First-principles data

When a substitutional Mn impurity at the Ga site in GaN (charge 0, spin 2, about C3v symmetry, nucleus: Ga with 4 N at 1.93 to 1.96 Å, 3.19 Å from the atom with the most spin, mean of 6 alike) is calculated with HSE06 (remark: the isotropic part lacks core polarization), the smallest-magnitude principal value of the ⁶⁹Ga hyperfine tensor is 11.4 MHz, the intermediate-magnitude principal value of the ⁶⁹Ga hyperfine tensor is 12.4 MHz and the largest-magnitude principal value of the ⁶⁹Ga hyperfine tensor is 14.6 MHz.